DFT results

When the reaction Ir(acac)(CO)2* + O* → Ir(acac)(CO)* + CO2* on Ir(111) precovered with 7.4 O per nm² (1.61 nm² cell, acac: acetylacetonate) is calculated with RPBE//rev-vdW-DF2 (remark: the barrier may be too low, as DFT didn't follow the whole path), the energy barrier measured from the isolated adsorbed reactants is 1.54 eV.